[HSE06 at r2SCAN's lattice] hexagonal lanthanum(III) oxide in P-3m1, H_{i}–H_{i} pair, charge +2, at a 4-fold site of O, C1 but nearly Cs symmetry, local vibrational mode: the 2nd highest of 6, shared by the defect's H and H: harmonic frequency ω = 3219 cm⁻¹